- regular Ge-Ge bonding site near the interface of Ge(001) with GeO2, 0.8 Å into the Ge from interface 2, at a site bonded to 3 Ge + 1 O, Fermi level at the VBM of Ge: DFT-HSE06 (remark: one site in one model; not checked against measurements) formation energy from the neutral site as built (charge 0) 0.00 eV